formula	symmetry	case	functional	remark	valence band maximum below the vacuum level [eV]
(110)-oriented Cd2OSe surface	Cmc2_1, No. 36	thickness t = 10.8 Å	hybrid DFT (HSE06)	doubtful: the cells may differ in a second way, such as a distortion that only some of them made, so their differences needn't come from the stated change	6.17
(110)-oriented Cs2RbAsF6 surface	Fm-3m, No. 225	thickness t = 10.0 Å	hybrid DFT (HSE06)	-	5.95
(010)-oriented BaAgBiSe3 surface	P2_1/m, No. 11	thickness t = 6.4 Å	WC	-	4.58
RbCaSb	-	(100)-oriented film, approximately 11 Å thick, with Ba on the outermost Ca sites	hybrid DFT (HSE06)	-	2.67
(110)-oriented MgSnBi2 surface	I-42d, No. 122	thickness t = 14.2 Å	DFT (r2SCAN)	-	4.59
(100)-oriented Cs2AuMnBr6 surface	I4/mmm, No. 139	thickness t = 7.7 Å	DFT (r2SCAN)	-	6.66
MgZnO2	Pmc21	(010) surface, 5.6 Å film	DFT (PBEsol)	-	5.48
CdSn2O2Br2	C2/m, No. 12	isolated sheet, N = 3 layers	DFT (PBEsol)	-	5.73